DFT results

| Formula | System | Theory | Remark | Result |
|---|---|---|---|---|
| interstitial hydrogen in amorphous gallium zinc oxide (Ga:Zn = 1:1) | 162-atom sample no. 6, Fermi level at the conduction band minimum, against ½H2 | HSE06 (relaxed in HSE06) | a learned potential made the glass; not checked against measurements; includes a lasting rearrangement of the glass | formation energy at the most stable site (charge -1, as a hydroxyl beside two trapped electrons) 0.17 eV |
| interstitial H in amorphous InGaZnO4 (cooled at 270 K/ps) | 168-atom sample no. 1, Fermi level at the conduction band minimum, against ½H2 | DD-PBE0 | a learned potential made the glass; not checked against measurements | formation energy at the most stable site (charge +1) -0.54 eV; formation energy at the most stable site (charge -1, counting only the hydride at -1) 0.15 eV; formation energy at the most stable site (charge -1, as a hydroxyl beside two trapped electrons) -0.20 eV |
| oxygen vacancy (V_O) in amorphous indium gallium zinc oxide with In:Ga:Zn = 2:3:1 | mean over samples, Fermi level at the conduction band minimum, against ½O2 | HSE06 (relaxed in HSE06) | a learned potential made the glass; not checked against measurements | formation energy at the most stable site (charge +2) 2.20 eV; formation energy at the most stable site (charge 0) 2.46 eV |
| interstitial H in amorphous In-Zn oxide (In:Zn = 1:1) | 162-atom sample no. 7, Fermi level at the conduction band minimum, against ½H2 | HSE06 | a learned potential made the glass; not checked against measurements | formation energy at the most stable site (charge +1) -1.43 eV; formation energy at the most stable site (charge -1, counting only the hydride at -1) 0.88 eV |
| oxygen vacancy (V_O) in amorphous indium gallium zinc oxide with In:Ga:Zn = 10:1:1 | 177-atom sample no. 7, Fermi level at the conduction band minimum, against ½O2 | HISS | a learned potential made the glass; not checked against measurements | formation energy at the most stable site (charge +2) 2.18 eV; formation energy at the most stable site (charge 0) 2.06 eV |
| amorphous indium gallium zinc oxide (In:Ga:Zn = 5:1:3 in atomic ratio) with interstitial hydrogen | 168-atom sample no. 5, Fermi level at the conduction band minimum, against ½H2 | HSE06 | a learned potential made the glass; not checked against measurements | formation energy at the most stable site (charge +1) -1.65 eV; formation energy at the most stable site (charge -1, counting only the hydride at -1) 1.05 eV |
| interstitial hydrogen in amorphous indium zinc oxide (In:Zn = 1:3) | mean over samples, Fermi level at the conduction band minimum, against ½H2 | DD-PBE0 | a learned potential made the glass; not checked against measurements | formation energy at the most stable site (charge +1) -1.05 eV; formation energy at the most stable site (charge -1, counting only the hydride at -1) 0.72 eV |
| oxygen vacancy in amorphous indium–gallium oxide (In:Ga atomic ratio 3:1) | 180-atom sample no. 7, Fermi level at the conduction band minimum, against ½O2 | DD-PBE0 | a learned potential made the glass; not checked against measurements | formation energy at the most stable site (charge +2) 1.92 eV; formation energy at the most stable site (charge 0) 2.43 eV |
| amorphous indium gallium zinc oxide (In:Ga:Zn = 3:1:2 in atomic ratio) with interstitial hydrogen | 168-atom sample no. 3, Fermi level at the conduction band minimum, against ½H2 | HSE06 (relaxed in HSE06) | a learned potential made the glass; not checked against measurements | formation energy at the most stable site (charge +1) -1.24 eV; formation energy at the most stable site (charge -1, counting only the hydride at -1) 0.73 eV; formation energy at the most stable site (charge -1, as a hydroxyl beside two trapped electrons) 0.10 eV |
| V_O defect in amorphous In2O3 | 180-atom sample no. 1, Fermi level at the conduction band minimum, against ½O2 | r2SCAN | a learned potential made the glass; not checked against measurements | formation energy at the most stable site (charge +2) 0.98 eV; formation energy at the most stable site (charge 0) 2.42 eV |
| oxygen vacancy (V_O) in amorphous indium gallium zinc oxide with In:Ga:Zn = 2:1:3 | 162-atom sample no. 2, Fermi level at the conduction band minimum, against ½O2 | HSE06 (relaxed in HSE06) | a learned potential made the glass; not checked against measurements | formation energy at the most stable site (charge +2) 1.82 eV; formation energy at the most stable site (charge 0) 2.53 eV |
| amorphous indium gallium zinc oxide (In:Ga:Zn = 1:3:2 in atomic ratio) with interstitial hydrogen | 168-atom sample no. 5, Fermi level at the conduction band minimum, against ½H2 | DD-PBE0 | a learned potential made the glass; not checked against measurements | formation energy at the most stable site (charge +1) -0.35 eV; formation energy at the most stable site (charge -1, counting only the hydride at -1) 0.14 eV |